First-principles data

Within HSE, Pb-substituted m-phase HfO2 (P21/c) with a Pb cation fraction of 9.38% and a compensating O-vacancy fraction of 4.69% (stress-free, Hf29Pb3O61 SQS supercell, one configuration) (remark: not checked against measurements) is found to have a shortest pseudocubic lattice parameter of 5.106 Å, a pseudocubic lattice parameter bpc, with apc ≤ bpc ≤ cpc of 5.223 Å and a largest of the three pseudocubic cell lengths of 5.327 Å. monoclinic (P21/c) Hf0.5Zr0.5O2 with Si on 6.25% of the cation sites (clamped to the polar phase's (001) plane at -3% biaxial strain, in its own lowest orientation, one quasi-random Hf15Zr15Si2O64 cell) was studied in DFT-LDA (remark: not checked against measurements; the monoclinic phase is strongly distorted), where its shortest pseudocubic lattice parameter equals 4.830 Å, its pseudocubic lattice parameter bpc, with apc ≤ bpc ≤ cpc equals 5.070 Å and its largest of the three pseudocubic cell lengths equals 5.387 Å. Within DFT-LDA, Al/Ta co-doped tetragonal ZrO2 (P42/nmc) with 6.25% Al and 6.25% Ta on the cation sites (in-plane cell vectors of the polar phase's (001) plane scaled by -2% biaxial strain, own orientation of lowest energy, one special quasi-random Zr28Al2Ta2O64 cell) (remark: not checked against measurements) is found to have a shortest pseudocubic lattice parameter of 4.877 Å, a pseudocubic lattice parameter bpc, with apc ≤ bpc ≤ cpc of 5.059 Å and a largest of the three pseudocubic cell lengths of 5.103 Å. polar o-ZrO2 with 6.25% of the cations replaced by Si (in-plane cell vectors of the polar phase's (111) plane scaled by +1% biaxial strain, own orientation of lowest energy, one special quasi-random Zr30Si2O64 cell) was studied in DFT-LDA (remark: not checked against measurements; the best-oriented polar phase is strongly distorted), where its shortest pseudocubic lattice parameter equals 5.017 Å, its pseudocubic lattice parameter bpc, with apc ≤ bpc ≤ cpc equals 5.028 Å and its largest of the three pseudocubic cell lengths equals 5.236 Å. Within GGA-PBEsol, Hf0.5Zr0.5O2 with the monoclinic P21/c crystal structure (in-plane cell vectors of the polar phase's (001) plane scaled by +1% biaxial strain, own orientation of lowest energy, one special quasi-random Hf16Zr16O64 cell) (remark: not checked against measurements) is found to have a shortest pseudocubic lattice parameter of 5.085 Å, a pseudocubic lattice parameter bpc, with apc ≤ bpc ≤ cpc of 5.231 Å and a largest of the three pseudocubic cell lengths of 5.295 Å. Within DFT-LDA, polar o-ZrO2 with 6.25% of the cations replaced by Ce (in-plane cell vectors of the polar phase's (111) plane scaled by -1% biaxial strain, own orientation of lowest energy, one special quasi-random Zr30Ce2O64 cell) (remark: not checked against measurements) is found to have a shortest pseudocubic lattice parameter of 5.030 Å, a pseudocubic lattice parameter bpc, with apc ≤ bpc ≤ cpc of 5.049 Å and a largest of the three pseudocubic cell lengths of 5.202 Å. monoclinic (P21/c) ZrO2 with Ge on 6.25% of the cation sites (clamped to the polar phase's (111) plane at +2% biaxial strain, in its own lowest orientation, one quasi-random Zr30Ge2O64 cell) was studied in r²SCAN (remark: not checked against measurements), where its shortest pseudocubic lattice parameter equals 4.981 Å, its pseudocubic lattice parameter bpc, with apc ≤ bpc ≤ cpc equals 5.185 Å and its largest of the three pseudocubic cell lengths equals 5.313 Å. Within r2SCAN+rVV10, antipolar orthorhombic (Pbca) HfO2 with Al on 6.25% of the cation sites and compensating vacancies on 1.56% of the O sites (clamped to the polar phase's (111) plane at +2% biaxial strain, in its own lowest orientation, one quasi-random Hf30Al2O63 cell) (remark: not checked against measurements) is found to have a shortest pseudocubic lattice parameter of 5.032 Å, a pseudocubic lattice parameter bpc, with apc ≤ bpc ≤ cpc of 5.053 Å and a largest of the three pseudocubic cell lengths of 5.244 Å. Within GGA-PBEsol, orthorhombic ZrO2 (space group Pbca, antipolar) (in-plane cell vectors of the polar phase's (001) plane scaled by +1% biaxial strain, own orientation of lowest energy) (remark: not checked against measurements) is found to have a shortest pseudocubic lattice parameter of 4.983 Å, a pseudocubic lattice parameter bpc, with apc ≤ bpc ≤ cpc of 5.101 Å and a largest of the three pseudocubic cell lengths of 5.309 Å. Within r2SCAN+rVV10, P21/c ZrO2 co-doped with 12.5% La and 6.25% Ce on the cation sublattice, charge-compensated by vacancies on 3.12% of O sites (stress-free, Zr26La4Ce2O62 SQS supercell, one configuration) (remark: not checked against measurements) is found to have a shortest pseudocubic lattice parameter of 5.227 Å, a pseudocubic lattice parameter bpc, with apc ≤ bpc ≤ cpc of 5.292 Å and a largest of the three pseudocubic cell lengths of 5.368 Å. ZrO2, tetragonal, S.G. P42/nmc, 6.25% of cation sites occupied by Ti (in-plane cell vectors of the polar phase's (111) plane scaled by 0% biaxial strain, own orientation of lowest energy, one special quasi-random Zr30Ti2O64 cell) was studied in r²SCAN (remark: not checked against measurements), where its shortest pseudocubic lattice parameter equals 5.092 Å, its pseudocubic lattice parameter bpc, with apc ≤ bpc ≤ cpc equals 5.100 Å and its largest of the three pseudocubic cell lengths equals 5.242 Å. Within HSE, Sm-substituted m-phase ZrO2 (P21/c) with a Sm cation fraction of 18.8% and a compensating O-vacancy fraction of 4.69% (stress-free, Zr26Sm6O61 SQS supercell, one configuration) (remark: not checked against measurements) is found to have a shortest pseudocubic lattice parameter of 5.238 Å, a pseudocubic lattice parameter bpc, with apc ≤ bpc ≤ cpc of 5.248 Å and a largest of the three pseudocubic cell lengths of 5.374 Å. Within r2SCAN+rVV10, antipolar orthorhombic (Pbca) HfO2 where Si occupies 6.25% of the cation sites and uncompensated vacancies occupy 1.56% of the O sites (stress-free, Hf30Si2O63 SQS supercell, one configuration) (remark: not checked against measurements) is found to have a shortest pseudocubic lattice parameter of 4.980 Å, a pseudocubic lattice parameter bpc, with apc ≤ bpc ≤ cpc of 5.053 Å and a largest of the three pseudocubic cell lengths of 5.199 Å. Within r²SCAN, In-substituted m-phase Hf0.5Zr0.5O2 (P21/c) with an In cation fraction of 12.5% and a compensating O-vacancy fraction of 3.12% (stress-free, Hf14Zr14In4O62 SQS supercell, one configuration) (remark: not checked against measurements) is found to have a shortest pseudocubic lattice parameter of 5.165 Å, a pseudocubic lattice parameter bpc, with apc ≤ bpc ≤ cpc of 5.191 Å and a largest of the three pseudocubic cell lengths of 5.329 Å. monoclinic (P21/c) HfO2 with Be on 9.38% of the cation sites and compensating vacancies on 4.69% of the O sites (stress-free, one quasi-random Hf29Be3O61 cell) was studied in HSE (remark: not checked against measurements), where its shortest pseudocubic lattice parameter equals 5.131 Å, its pseudocubic lattice parameter bpc, with apc ≤ bpc ≤ cpc equals 5.147 Å and its largest of the three pseudocubic cell lengths equals 5.304 Å. Within GGA-PBEsol, Sr-substituted m-phase Hf0.5Zr0.5O2 (P21/c) with a Sr cation fraction of 3.12% and a compensating O-vacancy fraction of 1.56% (in-plane cell vectors of the polar phase's (111) plane scaled by +1% biaxial strain, own orientation of lowest energy, one special quasi-random Zr16Hf15SrO63 cell) (remark: not checked against measurements) is found to have a shortest pseudocubic lattice parameter of 4.934 Å, a pseudocubic lattice parameter bpc, with apc ≤ bpc ≤ cpc of 5.098 Å and a largest of the three pseudocubic cell lengths of 5.304 Å. Lu-substituted m-phase HfO2 (P21/c) with a Lu cation fraction of 12.5% and a compensating O-vacancy fraction of 3.12% (stress-free, Hf28Lu4O62 SQS supercell, one configuration) was studied in r2SCAN+rVV10 (remark: not checked against measurements), where its shortest pseudocubic lattice parameter equals 5.145 Å, its pseudocubic lattice parameter bpc, with apc ≤ bpc ≤ cpc equals 5.181 Å and its largest of the three pseudocubic cell lengths equals 5.302 Å. Within r²SCAN, non-polar orthorhombic (Pbcn) HfO2 with Y on 3.12% of the cation sites, Gd on 3.12% of the cation sites and compensating vacancies on 1.56% of the O sites (stress-free, one quasi-random Hf30YGdO63 cell) (remark: not checked against measurements) is found to have a shortest pseudocubic lattice parameter of 4.947 Å, a pseudocubic lattice parameter bpc, with apc ≤ bpc ≤ cpc of 5.232 Å and a largest of the three pseudocubic cell lengths of 5.710 Å. Hf0.5Zr0.5O2, tetragonal, S.G. P42/nmc, 25% of cation sites occupied by Ce (stress-free, Hf12Zr12Ce8O64 SQS supercell, one configuration) was studied in r²SCAN (remark: the tetragonal cell has distorted in this method), where its shortest pseudocubic lattice parameter equals 5.179 Å, its pseudocubic lattice parameter bpc, with apc ≤ bpc ≤ cpc equals 5.180 Å and its largest of the three pseudocubic cell lengths equals 5.304 Å. antipolar orthorhombic (Pbca) HfO2 with Sc on 3.12% of the cation sites and Nb on 3.12% of the cation sites (stress-free, one quasi-random Hf30ScNbO64 cell) was studied in GGA-PBEsol (remark: not checked against measurements), where its shortest pseudocubic lattice parameter equals 4.985 Å, its pseudocubic lattice parameter bpc, with apc ≤ bpc ≤ cpc equals 5.042 Å and its largest of the three pseudocubic cell lengths equals 5.213 Å. polar Pca2₁ Hf0.5Zr0.5O2 containing Mg on 3.12% of cation sites together with compensating O-site vacancies on 1.56% of O sites (in-plane cell vectors of the polar phase's (001) plane scaled by -1% biaxial strain, own orientation of lowest energy, one special quasi-random Zr16Hf15MgO63 cell) was studied in r²SCAN (remark: not checked against measurements), where its shortest pseudocubic lattice parameter equals 4.999 Å, its pseudocubic lattice parameter bpc, with apc ≤ bpc ≤ cpc equals 5.120 Å and its largest of the three pseudocubic cell lengths equals 5.205 Å. Gd/Ge co-doped Hf0.5Zr0.5O2 (12.5/6.25 cat.%, antipolar o-phase, Pbca) with 3.12% of its O sites vacant for charge balance (stress-free, Hf13Zr13Gd4Ge2O62 SQS supercell, one configuration) was studied in r2SCAN+rVV10 (remark: not checked against measurements), where its shortest pseudocubic lattice parameter equals 5.052 Å, its pseudocubic lattice parameter bpc, with apc ≤ bpc ≤ cpc equals 5.119 Å and its largest of the three pseudocubic cell lengths equals 5.249 Å. Within DFT-LDA, the antipolar Pbca phase of HfO2 with Ba substituted on 3.12% of the cation sites and 1.56% of the O sites vacant for charge compensation (in-plane cell vectors of the polar phase's (001) plane scaled by +2% biaxial strain, own orientation of lowest energy, one special quasi-random Hf31BaO63 cell) (remark: not checked against measurements) is found to have a shortest pseudocubic lattice parameter of 4.886 Å, a pseudocubic lattice parameter bpc, with apc ≤ bpc ≤ cpc of 5.078 Å and a largest of the three pseudocubic cell lengths of 5.306 Å. charge-compensated Ca-doped tetragonal Hf0.5Zr0.5O2 (P42/nmc) with Ca on 3.12% of cation sites and vacancies on 1.56% of O sites (stress-free, Zr16Hf15CaO63 SQS supercell, one configuration) was studied in r²SCAN (remark: not checked against measurements), where its shortest pseudocubic lattice parameter equals 5.087 Å, its pseudocubic lattice parameter bpc, with apc ≤ bpc ≤ cpc equals 5.088 Å and its largest of the three pseudocubic cell lengths equals 5.202 Å.